Computed values

Co₂N [Pnnm, orthorhombic], applied [010]–[100] shear of +5.4%
functional: DFT-HSE06
calculated E_g: 0.0 eV